Computed values

HF-induced splitting of SiF₃-OSiF₃ (SiO₂ model cluster) at its Si–O bond under aqueous conditions, microsolvated by 3 extra waters, 1 mol/L etchant, associative route by ωB97M-V/C-PCM//B3LYP-D4 (remark: this method missed its lab check; no saddle was found, so a constrained structure stands in for it) => Gibbs energy of the third activated complex (breaking of the Si-O bond and transfer of H) minus that of the separated reactants at 25 °C 15.2 kJ mol⁻¹
the aqueous cleavage of the Si-N bond of Si(OH)2-NH in the ring Si(OH)2NH(SiH2NH)2 (a cluster model of silicon nitride) by F⁻, 3 further explicit waters, etchant at 1 mol/L, associative path by ωB97M-V/C-PCM//B3LYP-D4 (remark: this method missed its lab check; in ωB97M-V/SMD it lies below a neighboring minimum, so is no barrier from that side) => Gibbs energy of the third activated complex (breaking of the Si-N bond and transfer of H) minus that of the separated reactants at 25 °C 58.6 kJ mol⁻¹
aqueous Si-O scission with H₂F₃⁻ as the etching species (SiF₃-OSi(OH)₃ cluster for SiO₂), microsolvated by 3 extra waters, 1 mol/L etchant, associative route by PBE0-D3(BJ)/SMD//B3LYP-D4 (remark: this method missed its lab check; in ωB97M-V/SMD it lies below a neighboring minimum, so is no barrier from that side) => Gibbs free energy of TS3 (H transfer) relative to the separated reactants at 25 °C -20.6 kJ mol⁻¹
the aqueous cleavage of the Ga-P bond of Ga(OH)2(H2O)-PH2 (a cluster model of GaP) by acetic acid, 3 further explicit waters, etchant at 1 mol/L, a path on which the metal first binds the new group by r2SCAN-D4/SMD//B3LYP-D4 (remark: this method missed its lab check; in ωB97M-V/SMD it lies below a neighboring minimum, so is no barrier from that side; includes the metal's uptake of water; the metal may hold too few waters) => free energy of the third transition state (Ga-P bond breaking) with respect to the isolated reactants at 25 °C -11.2 kJ mol⁻¹